compound  system  theory  remark  ⁷¹Ga quadrupolar coupling constant C_Q [MHz]
InGaZnO4 in the amorphous phase  Ga atom (bonded to 4 O at 1.80 to 1.88 Å), defect-free, quenched sample 8  r2SCAN with semicore states  such values missed their lab check; a learned potential made the glass  -17.3